Calculations on CaScZn₄ (space group Pmmm) (+1% (001) biaxial strain) with vdW-DF2 yield a cell volume per atom of 21 Å^3/atom.